DFT results

Calculations on the (100) surface plane of NaSr2Si3O8(OH) in P-1 with r2SCAN yield an ionization potential of 7.45 eV.

With r²SCAN+U, we obtain for the Mg2Mn3O8(10-10) surface in P63mc an ionization potential of 6.68 eV.

With r2SCAN, we obtain for the BiMg2O4(311) surface in Fd-3m an ionization potential of 4.76 eV.

With rev-vdW-DF2, we obtain for the CdI2-type silicon(IV) sulfide(0001) surface an ionization potential of 6.62 eV.